First-principles data

Ge<sub>5</sub>Si<sub>4</sub>Sn in I-4
functional: r2SCAN, harmonic
lowest optical phonon frequency ω<sub>opt</sub>(Γ) in r2SCAN (< 0 if imaginary): 102 cm-1
highest optical phonon frequency at the Gamma point calculated with r2SCAN without LO/TO splitting: 404 cm-1
r2SCAN frequency of the softest cell-doubling mode (imaginary shown as negative): 69 cm-1
largest imaginary phonon frequency (r2SCAN, given as negative, 0 if none): 0 cm-1
phonon cutoff frequency from r2SCAN: 404 cm-1
mean vibrational frequency from the r²SCAN functional: 240 cm-1